First-principles data

GaAs(110) clean surface, reaction Sn (adatom) + Ga (top layer) → Sn (top layer) + Ga (adatom) (incorporation of an adatom), in-plane supercell area 1.35 nm²; r2SCAN+rVV10; d_avg(Sn–host) for the Sn adatom's bonds 3.01 Å; mean bond length ⟨d(Sn–host)⟩ for Sn in the first surface layer 2.78 Å